Relaxed structures from a DFT study of the recoil ejection of F from the surface of initially bare W(110), then modified (added F: 28.3 per nm²)

They can include metastable forms, forms that only their symmetry keeps from distorting, and reference structures, such as a clean host or a free molecule. Many lattices were held, and may come from another functional. Learned potentials proposed many of the starting structures, and made any amorphous part.

A slab (24 F and 60 W atoms), relaxed in r2SCAN with the first 24 atoms held:
84
Lattice="10.4849 0 0 -3.8127 8.0879 0 0 0 28.8" pbc="T T F"
W 1.43 0.674 2
W 6.672 0.674 2
W -0.953 2.022 2
W 4.289 2.022 2
W 1.906 3.37 2
W 7.149 3.37 2
W -0.477 4.718 2
W 4.766 4.718 2
W -2.86 6.066 2
W 2.383 6.066 2
W 0 7.414 2
W 5.242 7.414 2
W 0 0 4.235
W 5.242 0 4.235
W 2.86 1.348 4.235
W 8.102 1.348 4.235
W 0.477 2.696 4.235
W 5.719 2.696 4.235
W -1.906 4.044 4.235
W 3.336 4.044 4.235
W 0.953 5.392 4.235
W 6.196 5.392 4.235
W -1.43 6.74 4.235
W 3.813 6.74 4.235
W 4.284 2.023 6.444
W 9.526 2.023 6.444
W 1.426 0.666 6.467
W 6.668 0.666 6.467
W 1.907 3.364 6.477
W 7.15 3.364 6.477
W -0.479 4.718 6.451
W 4.763 4.718 6.451
W -2.85 6.062 6.468
W 2.393 6.062 6.468
W -0.004 7.418 6.479
W 5.238 7.418 6.479
W 5.239 0.002 8.688
W 10.481 0.002 8.688
W 2.875 1.345 8.692
W 8.117 1.345 8.692
W 0.481 2.7 8.68
W 5.723 2.7 8.68
W 3.34 4.021 8.713
W 8.583 4.021 8.713
W 0.939 5.39 8.686
W 6.181 5.39 8.686
W -1.439 6.715 8.728
W 3.804 6.715 8.728
W 1.493 0.684 10.838
W 6.735 0.684 10.838
W -0.884 1.895 10.805
W 4.359 1.895 10.805
W 2.362 6.065 10.77
W 7.604 6.065 10.77
W -0.469 4.714 10.878
W 4.774 4.714 10.878
W 1.766 3.316 10.961
W 7.009 3.316 10.961
F 3.435 0.387 11.742
F 8.677 0.387 11.742
F 0.489 6.253 11.835
F 5.731 6.253 11.835
F -2.149 4.684 12.275
F 3.094 4.684 12.275
F -2.548 7.372 12.314
F 2.694 7.372 12.314
F 1.815 1.949 12.506
F 7.058 1.949 12.506
F 0.651 4.057 12.522
F 5.894 4.057 12.522
F -0.879 2.196 13.076
F 4.363 2.196 13.076
F 3.249 0.382 14.594
F 8.491 0.381 14.593
F 0.523 0.94 14.94
F 5.766 0.94 14.94
W 4.195 1.91 14.979
W 9.437 1.909 14.979
F 2.648 2.919 14.973
F 7.89 2.919 14.972
F -0.088 3.459 15.224
F 5.155 3.459 15.225
F 4.035 1.626 16.786
F 9.278 1.627 16.785
